First-principles data

formula & symmetry & system & method & remark & result \\
\hline
WSi$_2$ & I4/mmm & Sn in solid solution, chemical-potential range limited by precipitation of the pure elements or by vacancies forming spontaneously, without other compounds as competing phases & PBEsol on r²SCAN geometries & not checked against measurements; may not be converged with the cell's size; a lower, disordered structure isn't counted; this route is in doubt & Q$_{int}$ (equilibrium, W-rich, from the most stable site) 9.22 eV; Q$_{int}$ (equilibrium, Si-rich, from the most stable site) 8.55 eV \\
V$_2$N & P$\bar{3}$1m & Cu in solid solution, chemical-potential range limited by precipitation of the pure elements or by vacancies forming spontaneously, without other compounds as competing phases & r²SCAN & not checked against measurements & Q$_{int}$ (equilibrium, V-rich, from the most stable site) 3.31 eV; Q$_{int}$ (equilibrium, N-rich, from the most stable site) 4.96 eV \\
W$_2$C & P$\bar{3}$1m & Al in solid solution, chemical-potential range limited by precipitation of the pure elements or by vacancies forming spontaneously, without other compounds as competing phases & RPBE on r²SCAN geometries & not checked against measurements & Q$_{int}$ (equilibrium, W-rich, from the most stable site) 5.47 eV; Q$_{int}$ (equilibrium, C-rich, from the most stable site) 5.52 eV \\
TiSi$_2$ & Fddd & Sn in solid solution, chemical-potential range limited by precipitation of the pure elements or by vacancies forming spontaneously, without other compounds as competing phases & optB86b-vdW on r²SCAN geometries & not checked against measurements & Q$_{int}$ (equilibrium, Ti-rich, from the most stable site) 4.68 eV; Q$_{int}$ (equilibrium, Si-rich, from the most stable site) 3.85 eV \\
NiSi & Pnma & Ru in solid solution, chemical-potential range limited by precipitation of the pure elements or by vacancies forming spontaneously, without other compounds as competing phases & PBEsol on r²SCAN geometries & not checked against measurements & Q$_{int}$ (equilibrium, Ni-rich, from the most stable site) 3.65 eV; Q$_{int}$ (equilibrium, Si-rich, from the most stable site) 4.83 eV \\
WC & P$\bar{6}$m2 & Ag in solid solution, chemical-potential range limited by precipitation of the pure elements or by vacancies forming spontaneously, without other compounds as competing phases & r²SCAN & not checked against measurements & Q$_{int}$ (equilibrium, W-rich, from the most stable site) 9.86 eV; Q$_{int}$ (equilibrium, C-rich, from the most stable site) 10.32 eV \\
TiC & Fm$\bar{3}$m & W in solid solution, chemical-potential range limited by precipitation of the pure elements or by vacancies forming spontaneously, without other compounds as competing phases & optB86b-vdW on r²SCAN geometries & not checked against measurements; a lower, disordered structure isn't counted; this route is in doubt & Q$_{int}$ (equilibrium, Ti-rich, from the most stable site) 10.90 eV; Q$_{int}$ (equilibrium, C-rich, from the most stable site) 11.76 eV \\
Ti$_2$N & P4$_2$/mnm & Ag in solid solution, chemical-potential range limited by precipitation of the pure elements or by vacancies forming spontaneously, without other compounds as competing phases & r²SCAN & not checked against measurements & Q$_{int}$ (equilibrium, Ti-rich, from the most stable site) 1.72 eV; Q$_{int}$ (equilibrium, N-rich, from the most stable site) 3.92 eV \\